DFT results

According to DFT (r2SCAN), Ba$_2$TaVN$_6$ [#38] has a largest normal-mode wavenumber at the simulation cell's Brillouin-zone center of 1169 cm⁻¹. According to DFT (r2SCAN), Nb$_3$CoAl$_3$Ga$_2$ [#189] has a theoretical E$_{gap}$ of 0.00 eV. At the HISS+SOC level, BaAu2Si2 [I4/mmm] shows a V/N of 20.9 Å³ per atom. At the DFT (PBEsol) level, ZnN$_6$ [#5] (biaxial ε$_∥$ = -2.4%, (001) plane) shows a strain energy of 2.358 meV/atom and a mean in-plane stress (negative in compression) of -1.119 GPa. At the rVV10 level, ordered PtTe$_{0.25}$S$_{0.75}$ [#6] (remark: without LO-TO splitting) shows a highest phonon wavenumber at q = 0 (without LO–TO splitting) of 307 cm⁻¹. At the DFT (PBEsol) level, CaZn4 [I4/mmm] shows a D(E) averaged from about 0.2 eV below to about 0.2 eV above E$_F$ of 0.480 states/eV per atom, an intraband plasma frequency ω$_p$ (isotropic average) of 7.493 eV, a Drude ħω_p (ab-plane component) of 7.707 eV, an unscreened plasma frequency along c of 7.048 eV, a direction-averaged ρλ of 8.200 10⁻¹⁶ Ω m² and a basal-plane ρλ of 7.508 10⁻¹⁶ Ω m². According to PET-OMAD-S (machine-learned potential), ordered Ga$_{0.875}$Al$_{0.125}$N [#160] has a V/N of 11.3 Å³ per atom. At the PBE0-1/3+SOC level, Li3H2F [Immm] shows a theoretical smallest valence-to-conduction band gap at the same k-point of 7.597 eV, a shear modulus (VRH average) of 46.28 GPa, a Hill-averaged Young's modulus of 104.9 GPa, a VRH Poisson's ratio of 0.133, a polycrystalline P-wave velocity of 8.692 km/s and a transverse sound velocity v$_t$ of the polycrystalline aggregate of 5.654 km/s. According to DFT-LDA, Ca$_5$As$_5$P$_3$ [#8] has a hole effective mass m$_h$* harmonically averaged over directions of 0.477 m₀ and a mixing energy relative to Ca$_5$P$_8$ and Ca$_5$As$_8$ in the C2/m structure of -23.56 meV/atom. According to DFT (PBEsol), Ca$_2$CN$_2$I$_2$ [#12] has a shear modulus (VRH average) of 8.80 GPa, a Hill-averaged Young's modulus of 22.26 GPa, a VRH Poisson's ratio of 0.265, a polycrystalline P-wave velocity of 2.799 km/s and a transverse sound velocity v$_t$ of the polycrystalline aggregate of 1.582 km/s. At the MS-B86bl level, BaYAu$_2$ [#123] shows an E$_{form}$ of -0.79 eV per atom. According to HSE06+BSE, Kr [#223] has a ground-state direct-exciton binding energy of 2.054 eV, an optical gap (lowest bright exciton) of 6.399 eV and a BSE refractive index at 589 nm of 1.432. Experimentally, Kr (fcc, Fm-3m) has an exciton binding energy of 1.53 eV (Wannier series Rydberg from n>1 states; n=1 exciton deviates, exciton series spectra). Experimentally, Kr (solid, Fm-3m) has a refractive index of 1.346 (at 546.1 nm, solid at the triple point). At the rev-vdW-DF2 level, Zr$_2$Ta$_2$Pt [#139] (remark: doubtful: it includes the strain energy of another functional's geometry) shows an E$_{form}$ of -0.43 eV per atom. At the r2SCAN+D3(BJ) level, KClF$_6$ [#148] (ε = +2.25% along [11-20], all other strain components zero) shows a strain energy of 0.801 meV/atom and a uniaxial tensile stress (negative in compression) of 0.794 GPa. At the DFT (PBEsol) level, La2NiO2 [I4/mmm] (remark: doubtful: the cell's symmetry or starting geometry may have kept it from a lower structure) shows an E$_{form}$ of -2.10 eV per atom. At the HSEsol+SOC level, Sr$_2$MgAlIn$_2$ [#8] shows a D(E) averaged from about 0.2 eV below to about 0.2 eV above E$_F$ of 0.345 states/eV per atom. At the DFT (r2SCAN) level, Ba$_2$CoGa [#160] shows a lowest Γ-point phonon frequency excluding acoustic modes (imaginary reported as negative) of 31.33 cm⁻¹. According to DFT (r2SCAN), NaZnIrH$_6$ [#216] has a V/N of 8.4 Å³ per atom. At the DFT (PBEsol) level, Zr$_2$VMo [#225] (remark: not the ground state) shows a lowest Γ-point phonon frequency excluding acoustic modes (imaginary reported as negative) of 124.0 cm⁻¹. At the DFT (r2SCAN) level, WVSi$_4$ [#129] shows a ρ of 7.387 g/cm3, a mean nearest-neighbor separation of 2.543 Å, a lattice parameter a of 3.169 Å, a c-axis length of 15.54 Å and an average distance from the V site to its 10 nearest neighbors of 2.564 Å. According to DFT (r2SCAN), Au$_2$In$_2$Sb [#164] (uniaxial [11-20] strain of -4.5%) (remark: without LO-TO splitting) has a highest phonon wavenumber at q = 0 (without LO–TO splitting) of 145 cm⁻¹. At the DFT (r2SCAN) level, V$_6$Pd$_2$CuAu [#38] shows a theoretical E$_{gap}$ of 0.00 eV. At the DFT (PBEsol) level, Sr$_3$PbSe$_4$ [#47] shows a static dielectric constant κ of 24.9. According to DFT (r2SCAN), Sr2ZnO2ClBr [I4mm] has an average electron effective mass of 0.37 m₀. According to hybrid DFT (HSE06), Rb$_3$K$_3$TeS$_2$Se$_3$ [#146] has a theoretical E$_{gap}$ of 1.80 eV. At the PET-OMat-S (machine-learned potential) level, ordered Mg$_{0.5}$Zn$_{0.5}$SnAs$_2$ [#7] (cell parameters taken from MgZnGe$_2$As$_4$) (remark: without LO-TO splitting) shows a highest phonon wavenumber at q = 0 (without LO–TO splitting) of 340 cm⁻¹. According to PET-OMat-S (machine-learned potential), PdCo8 [I4/mmm] has a bulk modulus of 173 GPa. At the optB88-vdW level, VRuSi [#107] (cell parameters taken from MoRuSi) shows a D(E) averaged from about 0.2 eV below to about 0.2 eV above E$_F$ of 0.839 states/eV per atom and an average Fermi velocity of 2.711 10⁵ m/s. At the DFT (PBEsol) level, ordered Hg$_{0.5}$Mg$_{0.5}$Se [#26] (biaxial ε$_∥$ = +1.2%, (001) plane) (remark: without LO-TO splitting) shows a highest phonon wavenumber at q = 0 (without LO–TO splitting) of 271 cm⁻¹. According to hybrid DFT (HSE06), YCrF$_6$ [#148] (biaxial ε$_∥$ = -4.5%, (0001) plane) has a net spin moment of 0.38 μ_B/atom. At the DFT (r2SCAN) level, Hf3ZrO [Pm-3m] shows a ρ of 11.74 g/cm3, a mean nearest-neighbor separation of 2.435 Å, a lattice parameter a of 4.497 Å and an average distance from the O site to its 6 nearest neighbors of 2.248 Å. At the WC level, ordered Mg$_{0.25}$Zn$_{0.75}$Cl$_2$ [#5] (remark: doubtful: it includes the strain energy of another functional's geometry) shows an E$_{form}$ of -1.33 eV per atom.